Simulation summary

Compound	Symmetry	Functional	Colour CIELAB (L*)	Colour CIELAB (a*)	Colour CIELAB (b*)	Colour CIELAB (C*)
Rh2Zn5	R-3m	r²SCAN	78	0.00	8	8
Zr3Ti4	P63/m	r²SCAN	82	0.00	1	1
Ba2CaSn2Sb4	C2/m	r2SCAN+rVV10	72	-3	-6	7
Sr2NiCuN	P4/mmm	r²SCAN	73	0.00	-2	2
La2Ir4PdGe3	P-4m2	r²SCAN	77	0.00	4	4
Sc4ZnIn3	P4/mmm	r²SCAN	77	2	-1	2
PdAuZnAl	P4mm	r²SCAN	80	17	9	19
YAu5Al2	Immm	r²SCAN	84	2	12	12
TiNbPd2	P4/mmm	r²SCAN	81	4	8	9
V2Ni4Pt3	C2/m	r²SCAN	87	0.00	1	1
TiTa4B6	Cmmm	r²SCAN	77	2	6	6
LaYB12	P4/mmm	r²SCAN	48	-10	-17	20